[PBEsol] WScF6 (Fm-3m, no. 225) (remark: without LO-TO splitting): highest zone-center phonon frequency = 590 cm⁻¹
[r2SCAN] Bi3Y3La3Te2Se (Cm, no. 8): lattice constant a = 7.805 Å, lattice constant b = 13.47 Å, lattice constant c = 7.752 Å, density = 7.112 g/cm³, mean distance to the nearest neighbour = 3.089 Å, β of the conventional cell = 109.6 °
[PBEsol] Co4Fe3Ge (P4/mmm, no. 123): density of states within about 0.2 eV of the Fermi level = 0.773 states/eV per atom, spin polarisation near the Fermi level = -52.60 %, shear modulus (Hill average) = 88.19 GPa, Young's modulus (Hill average) = 232.2 GPa, elastic constant C11 = 363.8 GPa, elastic constant C12 = 81.85 GPa
[SOGGA11] CsNa2SbS4 (I-42m): mean electronic relative permittivity = 3.387, long-wavelength refractive index (mean over directions) = 1.841, birefringence (extraordinary less ordinary index) = 0.000
[HISS] ZnPt2Sc (I4/mmm, no. 139), -1.5% strain applied along the [100] axis: density of states within about 0.2 eV of the Fermi level = 0.224 states/eV per atom, mean Fermi velocity = 9.560 10⁵ m/s, energy relative to the unstrained cell = 1.624 meV/atom, uniaxial stress, positive in tension = -2.155 GPa
[PBEsol] V2SrO6 (C2/m, no. 12), +2.4% equibiaxial strain in (010), other strain components zero: static dielectric constant = 20.8
[r2SCAN+SOC] AlZr2Ti (I4/mmm, no. 139), in the ScZr2Al lattice: density of states within about 0.2 eV of the Fermi level = 0.929 states/eV per atom, mean Fermi velocity = 2.913 10⁵ m/s
[r2SCAN] AgLaBaO4 (I4mm, no. 107): density of states within about 0.2 eV of the Fermi level = 0.250 states/eV per atom